{"formula": "MgO", "case": "N-for-O substitution next to a N-for-O substitution, charge -1, spin 1/2, about D2h symmetry, nucleus: Mg with 5 O at 2.11 to 2.13 Å and 1 N at 2.12 Å, 2.12 Å from the atom with the most spin, mean of 4 alike", "xc": "DD-PBE0 on HSE06 geometries", "remark": "the isotropic part lacks core polarization", "isotropic HFCC of magnesium-25 [MHz]": -2.87, "anisotropic ²⁵Mg hyperfine coupling constant b (A∥ = a + 2b) [MHz]": -0.83}